Simulation summary

KAg3HfTe4 [P-43m] was studied in AM05, where its harmonic mean of the directional hole effective masses equals 0.532 m_e, its C11 equals 38.26 GPa, its C12 equals 22.22 GPa and its C44 equals -2.76 GPa.